First-principles data

With WC, we obtain for BaPdGa [P-6m2] (remark: without LO-TO splitting) a highest-frequency Γ mode without LO–TO splitting of 186 cm^-1.